1. tetragonal Ba3In2O6 (I4/mmm), +3% shear strain between [110] and [001]: PBEsol lowest optical phonon at the zone centre (negative if imaginary) 55.75 cm⁻¹